Computed values

According to PBEsol, a neutral Cd interstitial in Cd7Se6Te in R3m (42-atom cell, from the pure elements) has an energy of formation of 1.73 eV.
At the PBEsol level, Nb at the Ta position in Ba₃Ta₂O₇ in I4/mmm (1 of 4 replaced) shows a near-Fermi-level density of states (DOS, window half-width ≈ 0.4 eV) of 0.245 states/eV per atom.
At the r2SCAN level, Ba₅Ga₂Al₃Sn in P-6m2 shows a formation energy per atom of -0.54 eV per atom.
According to MACE-MPA-0 (machine-learned potential), Mg at the Ca position in CaTl₂O₄ in Cmcm (1 of 6 replaced) has a substitution energy of 1.70 eV.